DFT results

[DD-PBE0 on HSE06 geometries] monoclinic HfO2 [P21/c], Si on Hf's site next to W on Hf's site, charge -1, spin 1/2, about C1 symmetry (remark: may be spin-contaminated): net spin on all the Hf atoms = 0.03 electrons, net spin on all the O atoms = 0.08 electrons, net spin on all the Si atoms = -0.60 electrons, net spin on all the W atoms = 1.49 electrons
[HSE06] ordered Hf₀.₅Zr₀.₅O₂ [No. 7], Ta_Hf-V_O associate, ferroelectric orthorhombic phase with alternating (001) planes of Hf and Zr, q = 0, S = 1/2, at the O site neighboring 2 Hf and 2 Zr at 2.19 Å on average, near-C1 symmetry: net spin on all the Hf atoms = 0.03 electrons, net spin on all the O atoms = 0.24 electrons, net spin on all the Ta atoms = 0.61 electrons, net spin on all the Zr atoms = 0.12 electrons
[DD-PBE0 on HSE06 geometries] HfSiO4 [I41/amd], Mn on Hf's site, charge -2, spin 5/2, about D2d symmetry: net spin on all the Hf atoms = 0.01 electrons, net spin on all the Mn atoms = 4.70 electrons, net spin on all the O atoms = 0.28 electrons, net spin on all the Si atoms = 0.02 electrons
[r²SCAN on HSE06 geometries] bixbyite In2O3 [Ia-3], Hf on In's site next to a vacancy of In, charge -1, spin 1/2, on the In site with 6 O at a mean 2.18 Å and the In site with 6 O at a mean 2.19 Å, about C1 symmetry (remark: this charge is never the stable one): net spin on all the Hf atoms = 0.00 electrons, net spin on all the In atoms = -0.02 electrons, net spin on all the O atoms = 1.02 electrons